Simulation summary

crystal, symmetry, case, theory, remark, result
CoAl, Pm-3m, "self-supporting film (orientation (111), thickness 0.41 nm), 5 atomic layers, Al-terminated on both sides, T = 300 K, transport along [10-1]", RPBE on rescaled PBEsol geometries, not checked against measurements, width-normalised ballistic conductance for a chemical potential shift of -0.2 eV 4.97 G₀/nm; width-normalised ballistic conductance for a chemical potential shift of -0.1 eV 5.33 G₀/nm; width-normalised ballistic conductance for a chemical potential shift of +0.1 eV 3.13 G₀/nm; width-normalised ballistic conductance for a chemical potential shift of +0.2 eV 3.59 G₀/nm
an isolated pair of neutral Ga and Tc atoms, -, "lowest electronic state found, relative to the separate atoms", scalar-relativistic r2SCAN, not checked against measurements, interatomic potential at 0.3 Å 8435.9 eV; interatomic potential at 0.35 Å 5671.8 eV; interatomic potential at 0.4 Å 3923.2 eV; interatomic potential at 0.45 Å 2816.1 eV; interatomic potential at 0.5 Å 2071.0 eV; interatomic potential at 0.6 Å 1085.6 eV
amorphous In-Ga-Zn oxide (In:Ga:Zn = 1:3:2), -, "Ga atom (bonded to 4 O at 1.82 to 1.88 Å), defect-free, quenched sample 1", DFT-r2SCAN, "such values missed their lab check; a learned potential made the glass; the sign means little, as η is near 1", ⁷¹Ga NMR quadrupolar coupling parameter C_Q -14.6 MHz; quadrupole asymmetry parameter η 0.90
gas-phase reaction Zr(N(CH3)2)4 + cyclo[NHSiH2NHSiH2] → Zr(NHSiH2NHSiH2N(CH3)2)(N(CH3)2)3, -, second reactant: a molecular model of a silazane ring of two Si; surface modeled: silicon nitride, ωB97M-V//ωB97X-D3(BJ), -, Eckart tunnelling correction κ for the highest-energy TS at 100 °C 1; Eckart tunnelling correction κ for the highest-energy TS at 200 °C 1; Eckart tunnelling correction κ for the highest-energy TS at 300 °C 1; Eckart tunnelling correction κ for the highest-energy TS at 400 °C 1
gaseous GaCl(NMe2)2, -, name: chlorobis(dimethylamido)gallium, binary-encounter-Bethe (BEB) theory on Hartree-Fock orbitals with an ωB97M-V threshold, not checked against measurements, "rate coefficient for ionization by electron impact (Maxwell–Boltzmann distribution, k_BT_e = 2 eV) 5.7e-16 m³/s; rate coefficient for ionization by electron impact (Maxwell–Boltzmann distribution, k_BT_e = 3 eV) 4.1e-15 m³/s; rate coefficient for ionization by electron impact (Maxwell–Boltzmann distribution, k_BT_e = 5 eV) 2.6e-14 m³/s; rate coefficient for ionization by electron impact (Maxwell–Boltzmann distribution, k_BT_e = 10 eV) 1.4e-13 m³/s"
clean (110) surface of molybdenum, -, "Cl atom (in ClMo; bonded to Mo) of reacted MoCl5 (split into ClMo (on Mo) and 4 × Cl (on Mo)), 0.89 nm⁻² coverage", RPBE ΔSCF on r2SCAN+rVV10 geometries, "not checked against measurements; other products may be lower; a charge-transfer final state, so the main line may lie higher", Cl 2p3/2 core-electron binding energy shift (ΔCEBE) relative to Cl bound to H in an isolated HCl molecule once the adsorbate-free substrate's work function is added -4.98 eV
wurtzite GaN, P63mc, "point defect Ni_i, spin-polarized, total moment 1 μB at charge state +1 and 0 μB at charge state 0", HISS, such values missed their lab check, "spectral width of the emission at T = 0 K (h⁺ capture, initial q = 0) 0.36 eV"
low quartz (SiO2), -, "F_i-Al_Si complex, charge +1, spin 1/2, about C1 symmetry, nucleus: Si with 4 O at 1.60 to 1.62 Å, 3.63 Å from the atom with the most spin", DFT-HSE06, "a lower, rearranged state exists; HSE06, which gave the structure, may spread the hole too far", atomic spin population (Voronoi partitioning) -0.003 electrons; s contribution to the site's PAW-sphere spin magnetisation -0.001 electrons; p-projected spin magnetization within the atom's PAW sphere -0.003 electrons
gas-phase reaction Si(CH3)3(OCH3) + Si(OH)3(Si(OH)3) → Si(CH3)3(Si(OH)3) + Si(OH)3(OCH3), -, "second reactant: a molecular model of an oxygen vacancy, which is an Si-Si bond; surface modeled: silica", ωB97X-D3(BJ), -, R_Si–O (reacting bond in reactant 1) 1.66 Å; first-reactant Mayer bond order for the Si–O bond that undergoes reaction 1.12; Hirshfeld stockholder charge of the first reactant's silicon atom 0.43 e; length of the reacting Si–Si bond in the second reactant 2.32 Å; MBO of the reacting Si–Si bond in reactant 2 0.88; partial atomic charge (Hirshfeld) on the reacting silicon of the second reactant 0.42 e
ferroelectric LiNbO3, -, point defect Cr_Nb, DFT-r2SCAN, -, "unpaired-spin count for q = +1 0.0; unpaired-spin count for q = 0 1; unpaired-spin count for q = -1 2; unpaired-spin count for q = -2 3; m_loc(Cr), q = 0, PAW-sphere projection 0.99 Bohr magnetons; m_loc(Cr), q = -1, PAW-sphere projection 1.83 Bohr magnetons"
the gas-phase ion-pair formation e⁻ + MnO3 → MnO2⁺ + O⁻ + e⁻, -, -, B2GP-PLYP-D3(BJ)//ωB97X-D3(BJ), not checked against measurements; the double hybrid and the other functionals disagree; a ground state's spin is unsure; spin-contaminated; an electronic state is unsure, thermochemical threshold E_th(0 K) 16.76 eV
"aqueous conversion of [Pb(H3SiO4)(H2O)3]⁺ (seesaw, singlet, ligand bound by 1 O, protonated at O ×3) to [Pb(H3SiO4)(H2O)4]⁺ (square pyramidal, singlet, ligand bound by 1 O, protonated at O ×3)", -, "balanced by liquid water; ligand, in any protonation state: silicate", ωB97M-V/SMD//B3LYP-D4 with 12 explicit outer waters and a learned potential's vibrations, not checked against measurements; unsure by about 10 kJ/mol, standard-state Gibbs free energy change (25 °C) 4.0 kJ/mol